hcp Y (P6_3/mmc)
functional: PET-OMAD-S (machine-learned potential)
elastic constant C44: 21.27 GPa
Poisson's ratio (Hill average): 0.252
longitudinal speed of sound in a polycrystal: 3.708 km/s
transverse speed of sound in a polycrystal: 2.136 km/s
elastic Debye temperature: 224.0 K
observed: C44 24.3 GPa (single crystal), Poisson's ratio 0.24 (polycrystal, 298 K), longitudinal speed of sound 4280 m/s (α), transverse speed of sound 2.38 km/s (293 K), Debye temperature 214 K (approximate value)

delta-AuSn (P63/mmc), +1.6% biaxial strain in the (11-20) plane, other dimensions held
functional: PW91
calculated band gap: 0.00 eV
observed: unstrained AuSn (B8_1, P63/mmc): band gap 0 eV (a metal, no gap)